{"compound": "Ag2Cu", "space_group": "P3m1", "system": "Zn dopant on an Ag site (Zn_Ag) (site 3 of 6), sublattice concentration 1/24", "method": "HSE", "ΔE_sub [eV]": -0.22}
{"compound": "LaYPd2", "space_group": "P4/mmm", "system": "Ag dopant on a Pd site (Ag_Pd), sublattice concentration 1/16", "method": "PET-OMat-S (machine-learned potential)", "ΔE_sub [eV]": 1.12}
{"compound": "TiMo2VS8", "space_group": "P3m1", "system": "Se dopant on a S site (Se_S) (site 2 of 8), sublattice concentration 1/24", "method": "PET-OMat-S (machine-learned potential)", "remark": "doubtful: it includes the strain energy of another functional's geometry", "ΔE_sub [eV]": 0.34}
{"compound": "La2MoO5", "space_group": "I4/m", "system": "Nb substituting for Mo, 1 in 4", "method": "HSE", "remark": "doubtful", "ΔE_sub [eV]": -1.62}
{"compound": "Mg5Si3", "space_group": "I4/mcm", "system": "Pb dopant on a Mg site (Pb_Mg) (5-fold site), sublattice concentration 1/40", "method": "LDA", "remark": "doubtful: it includes the strain energy of another functional's geometry", "ΔE_sub [eV]": 0.32}
{"compound": "RuFeRhGa", "space_group": "F-43m", "system": "Ag substituting for Ru, 1 in 8", "method": "GGA-PBEsol", "ΔE_sub [eV]": 0.78}
{"compound": "Sr5Mg", "space_group": "R32", "system": "Zr substituting for Sr (next to 3 Mg and 9 Sr), 1 in 20", "method": "r²SCAN", "ΔE_sub [eV]": 2.25}
{"compound": "V3Mo5N8", "space_group": "P-3m1", "system": "S dopant on a N site (S_N) (next to 3 Mo and 3 V), sublattice concentration 1/16", "method": "HSE", "ΔE_sub [eV]": 0.95}